## (-111) face of monoclinic-phase HfO2 hydroxylated to 2.3 terminal and 2.3 bridging OH nm⁻² with 2.3 coadsorbed H2O nm⁻², C atom (in C5H7O2; bonded to 3 H and C; C-C 1.49 Å) of reacted acetylacetone (enol) (split into C5H7O2 (on Hf) and H (on O)), adsorbate coverage of 0.76 per nm²
HSE06 ΔSCF on r2SCAN+rVV10 geometries results
remark: not checked against measurements; other products may be lower
ΔBE(C 1s) vs. C bonded to 3 H and C in Hacac(g) (heavy neighbor at 1.50 Å): -1.33 eV

## a-SiO2 with OH coverage of 4.1 nm⁻², C atom (in C6H16HfN2; bonded to 3 H and N; one of 2 alike) of the adsorbed product of the step O-H* + O-Hf(NEtMe)3* → (O)2Hf(NEtMe)2* + HNEtMe (earlier: Hf(NEtMe)4 binds at O-H and loses NEtMe as HNEtMe), adsorbate coverage of 0.69 per nm²
HSE06 ΔSCF on r2SCAN+rVV10 geometries results
remark: not checked against measurements; one small patch, and a learned potential made the glass; the surface is metastable, as it has a lower form; the product may have lower forms
core-level C 1s binding-energy shift relative to C bonded to 3 H and N in gaseous Hf(NEtMe)4, a mean over 4 such atoms: 0.16 eV